Calculated properties

HSE06+D3 predicts that PtSSe (space group Cm, monoclinic) has a calculated band gap of 0.5 eV. r2SCAN meta-GGA predicts that MnPt₃ (space group P6₃/mmc, hexagonal) has a lattice constant a of 5.516 Å, a lattice constant c of 9.106 Å, a density of 17.72 g/cm³, a mean distance to the nearest neighbour of 2.751 Å and a shortest distance between two atoms of 2.740 Å. SOGGA gives an Al substitutional on Hf (Al_Hf) (8-fold site) in Hf₅Si₃ (space group P6₃/mcm, hexagonal) (substitution level 1/20) (remark: doubtful: it includes the strain energy of another functional's geometry) a substitution energy of 1.2 eV. r2SCAN+rVV10 gives a Nb substitutional on Ti (Nb_Ti) in NiCr₂TiO₆ (space group R3, rhombohedral) (substitution level 1/4) a substitution energy of 2.4 eV. DFT-LDA gives RhZnSb (space group F-43m) a density of states within about 0.4 eV of the Fermi level of 0.566 states/eV per atom. HISS gives Ca₅AuSi₂ (space group Fmmm, orthorhombic) a density of states within about 0.4 eV of the Fermi level of 0.412 states/eV per atom. DFT (PBEsol) predicts that the TiPtAu (110) surface (space group I4mm, tetragonal) (11.8-Å-thick slab) has a surface energy of 1.6 J/m2. Measurements on undoped Zn2SiO4 (willemite, R-3) find a band gap of 5.4 eV. DFT (PBEsol) gives a Sn substitutional on Si (Sn_Si) in zinc silicate-V (substitution level 1/4) a calculated widest gap near the Fermi level of 1.397 eV and a calculated gap between filled and empty levels of 1.397 eV. HSE12 gives the MgScIr₂Ga₂ (112̄0) surface (space group P3̄m1, trigonal) (4.3-Å-thick slab) (remark: doubtful: it includes the strain energy of another functional's geometry) a surface energy of 1.7 J/m2. DFT (PBEsol) gives the (100) surface of LiEuO2 (space group Pnma) (16.9 Å film) a work function of 4.3 eV. HSE06 hybrid DFT gives Ti₂MoCu (space group Fm3̄m, cubic) a calculated band gap of 0.0 eV. r2SCAN meta-GGA predicts that a neutral Zr monovacancy (V_Zr) in zirconium monogermanide (ZrGe) (space group Cmcm, orthorhombic) (24-site supercell) has a mean outward shift of the defect site's first shell of neighbours of -0.099 Å and a largest shift of a host atom of 0.209 Å. HSE12 predicts that the (100) surface of RhPt5 (space group Cmmm) (3.9 Å film) has a work function of 5.8 eV. r2SCAN+rVV10 gives the WIrCo₂ (001) surface (space group Cmcm, orthorhombic) (8.3-Å-thick slab) a work function of 5.2 eV. DFT (PBEsol) predicts that a film with its surfaces parallel to the (110) planes of ScSbSe (≈11-Å-thick layer with the outermost Sc substituted by Y, indices in the ordered crystal's lattice basis) has a mean distance to the nearest neighbour of 2.743 Å, a height between the outermost atoms of 8.377 Å and a distance from a replaced site to the nearest atom of the rest of the film of 2.675 Å. rVV10 predicts that a 2D form of Hf₃S₄Te₂ (space group C2/m, monoclinic) (1L nanosheet) has a cleavage energy of 0.3 J/m2.